First-principles data

## K2EuP4O12 in I-4
DFT-r2SCAN results
net magnetization: 0.37 μB/atom

## Tl2NpPuS4 in P2/m
r²SCAN+rVV10 shifted to the HSE06 gap results
refractive index at 589 nm normal to the ab plane: 2.68
refractive index along the b axis at 589 nm: 3.57
RI at 589 nm (along a): 3.72

## HfCuSiAs in P4/nmm, no. 129
DFT-r2SCAN results
imaginary part of the interband dielectric function at 0.5 eV: 29
imaginary part of the interband dielectric function at 0.75 eV: 28
imaginary part of the interband dielectric function at 1 eV: 23
imaginary part of the interband dielectric function at 1.25 eV: 21
imaginary part of the interband dielectric function at 1.5 eV: 19
imaginary part of the interband dielectric function at 2 eV: 16

## Nb2Se3S in P3m1
r²SCAN+rVV10 results
average net Bader charge per Nb atom: 1.58 e
average net Bader charge per Se atom: -0.75 e
average net Bader charge per S atom: -0.92 e

## Hf$_3$Ag$_4$ intermetallic in I4/mmm, no. 139
DFT-r2SCAN results
logarithmic volume derivative of the magnetic moment: 0.52
bulk modulus −V(∂P/∂V): 129 GPa

## V$_2$CrRh$_9$ intermetallic in P4/mmm, no. 123
DFT-r2SCAN results
vanadium electric field gradient (V$_{zz}$): -0.25 ×10²¹ V/m²
V quadrupolar asymmetry parameter η$_Q$: 0.00
V quadrupolar coupling magnitude: 0.314 MHz
V NQR frequency ν$_{NQR}$ (highest line): 0.067 MHz
chromium electric field gradient (V$_{zz}$): 0.75 ×10²¹ V/m²
Cr quadrupolar asymmetry parameter η$_Q$: 0.00

## Ta$_2$MoAu intermetallic in P4/mmm, no. 123
DFT-r2SCAN results
reflectivity at 450 nm: 51 %
reflectivity at 550 nm: 53 %
reflectivity at 633 nm: 50 %
reflectivity at 650 nm: 50 %

## Li$_4$FeW$_2$SbO$_{12}$ in P1, no. 1
DFT-HSE06 results
computed electronic band gap E$_g$ with SOC included: 3.31 eV

## C$_3$H$_6$AuIN$_2$S in P2$_1$/c, no. 14
r²SCAN+rVV10 results
nearest-neighbour N–H distance: 1.01 Å
nearest-neighbour C–H distance: 1.09 Å
nearest-neighbour C–N distance: 1.33 Å
nearest-neighbour C–S distance: 1.72 Å
nearest-neighbour Au–S distance: 2.31 Å
nearest-neighbour Au–I distance: 2.58 Å

## strontium gallium antimonide (Sr$_3$GaSb$_3$) in P2$_1$/c, no. 14
r²SCAN+rVV10 results
nearest-neighbour Ga–Sb distance: 2.65 Å
nearest-neighbour Sr–Ga distance: 3.17 Å
nearest-neighbour Sr–Sb distance: 3.22 Å

## AgSbOSe in P4/nmm, no. 129
r²SCAN + SOC results
spin-splitting energy ΔE (VB): 0.00 meV
linear spin-splitting coefficient for holes: 0.00 eV Å
spin-splitting energy ΔE (CB): 0.00 meV
k-linear conduction-band spin-splitting coefficient: 0.00 eV Å

## LiSbSeS in Cc, no. 9
DFT-r2SCAN results
S quadrupolar coupling magnitude: 23.4 MHz
S NQR frequency ν$_{NQR}$ (highest line): 11.7 MHz

## silver bismuth selenide (AgBi$_5$Se$_8$) in F$\bar{4}$3m, no. 216
r²SCAN+rVV10 results
E above hull: 69 meV/atom
atomization energy per atom: 3.02 eV/atom
crystal density: 6.81 g/cc
SOC-corrected formation energy: -0.241 eV/atom

## Sc$_5$IrPd$_4$ intermetallic in P4/mmm, no. 123
DFT-r2SCAN results
PDOS(E$_F$) of scandium 3d orbitals per eV per atom of Sc: 0.56
PDOS(E$_F$) of iridium 5d orbitals per eV per atom of Ir: 0.43
PDOS(E$_F$) of palladium 4d orbitals per eV per atom of Pd: 0.19

## tantalum niobium boride (TaNbB$_3$) in Cmcm, no. 63
DFT-r2SCAN results
CIELAB lightness L*: 79
CIE a*: 2
CIE b*: 4
CIELAB chroma: 4

## barium iridium tin antimonide (Ba$_2$Ir$_4$Sn$_3$Sb) in P$\bar{4}$m2, no. 115
DFT-r2SCAN results
real part of the dielectric function at 633 nm: -3.2
imaginary dielectric function ε$_2$(633 nm): 14